DFT results

1. (210) FeB-type titanium monosilicide surface (Pnma, #62): DFT (r2SCAN) CO adsorption energy (r2SCAN) -1.271 eV
2. NaTi(CO3)(PO4) (P21): r2SCAN+rVV10 net magnetic moment μ 0.00 μ_B/atom
3. Ac3AlS6 (Cmc21, #36): r2SCAN+rVV10 B_0 60 GPa
4. Ag8AlAs7Se16 (P-1, #2), ISPIN = 1: r2SCANh calculated E_g^dir 1.07 eV, density 6.14 g/cm^3
5. Cu4Pd (P42/m, #84): DFT (r2SCAN) E_form -0.07 eV per atom
6. majindeite (Mg2Mo3O8): hybrid DFT (HSE06) calculated E_gap 2.98 eV
7. InO32P8Sb7 (Cm, #8): rev-vdW-DF2 calculated E_gap 2.70 eV
8. Fe3Zn (Fm-3m): DFT (r2SCAN) density 7.96 g/cm^3, signed distance to the hull of all other phases (positive above) 55 meV atom⁻¹, E_coh 3.82 eV per atom, density of states at the Fermi level 0.37 per eV per atom
9. (10-10) Mo3RbSe3 surface (P63/m, #176): the study of adsorption in HSE06 (starting from r2SCAN's structures) (remark: at this coverage) H adsorption energy (HSE06) 1.07 eV, energy of adsorption of OH from the Heyd–Scuseria–Ernzerhof (HSE06) functional 0.735 eV, HSE06 adsorption energy difference E_ads(H) − E_ads(OH) 0.34 eV
10. (111) Pb2Rb2Te3 surface (Pnma, #62): r2SCAN+rVV10 surface energy γ 0.31 J/m^2
11. Cu16Ge8Hg7PbS32 (Cm, #8): r2SCANh average volume per atom 20.1 Å³ per atom
12. BeCdS2 (I-42d, #122): DFT (r2SCAN) density 4.04 g/cm^3, signed distance to the hull of all other phases (positive above) 35 meV atom⁻¹, E_coh 3.67 eV per atom